First-principles data

B2 AuMg by PBEsol -> density 10.63 g/cm³, mean distance to the nearest neighbour 2.821 Å, lattice constant a 3.257 Å, mean distance from the Mg site to its 8 nearest neighbours 2.821 Å [lab value: a = 3.26 Å (CsCl type)]
AgMo3 intermetallic in Pm-3m by PBEsol -> density 10.68 g/cm³, mean distance to the nearest neighbour 2.792 Å, lattice constant a 3.948 Å, mean distance from the Mo site to its 12 nearest neighbours 2.792 Å
B2 CoAl in Pm-3m, +1% uniaxial strain along [001] by PBEsol -> density 6.319 g/cm³, mean distance to the nearest neighbour 2.448 Å, shortest distance from Co to its first shell of neighbours 2.448 Å, longest distance from Co to its first shell of neighbours 2.448 Å, mean transverse strain -0.295 % [lab value: unstrained CoAl (B2, Pm-3m): density 6.14 g/cm³ (from lattice parameters)]
lithium iodide (LiI) in Cmcm by r²SCAN -> density 3.590 g/cm³, lattice constant a 4.103 Å, lattice constant c 4.119 Å [lab value: LiI (Fm-3m): density 4.06 g/cm³ (activated scintillator)]
Pt, -1.5% (001) biaxial strain by PBEsol -> density 21.74 g/cm³, mean distance to the nearest neighbour 2.729 Å, shortest distance from Pt to its first shell of neighbours 2.729 Å, longest distance from Pt to its first shell of neighbours 2.780 Å, strain normal to the (001) plane 2.162 % [lab value: unstrained Pt (fcc, Fm-3m): density 21.41 g/cm³ (293 K)]
ScAuSi in F-43m by PBEsol -> density 7.832 g/cm³, mean distance to the nearest neighbour 2.649 Å, lattice constant a 6.118 Å, mean distance from the Si site to its 4 nearest neighbours 2.649 Å
tantalum ruthenium nitride (TaRuN) in P4/nmm by PBEsol -> density 13.90 g/cm³, mean distance to the nearest neighbour 2.116 Å, lattice constant a 2.999 Å, lattice constant c 7.868 Å, mean distance from the Ru site to its first shell of neighbours 2.098 Å
cubic Laves phase ZrW2, +0.5% (110) biaxial strain by PBEsol -> density 13.93 g/cm³, mean distance to the nearest neighbour 2.830 Å, shortest distance from W to its first shell of neighbours 2.667 Å, longest distance from W to its first shell of neighbours 2.693 Å, strain normal to the (110) plane -0.464 % [lab value: unstrained ZrW2 (Cu2Mg type, Fd-3m): density 14.31 g/cm³]